rev-vdW-DF2 gives the band of the Si-O stretch of OH bonded to Si (mixed with the motion of the slab's own bonds; Si-O stretch of O bonded to Mo and Si; the higher in wavenumber of 2 such; 4 modes per cell) at the reacting site after the step O-H* + O-MoOCl3* → (O)2MoOCl2* + HCl (earlier: MoOCl4 binds at O-H and loses Cl as HCl) on amorphous SiO2 with 4.1 OH per nm² (1.5 nm² cell) (remark: one small patch, and a learned potential made the glass; the product may have lower forms) a d$_{avg}$ of the bonds involved in the stretching mode of 1.624 Å.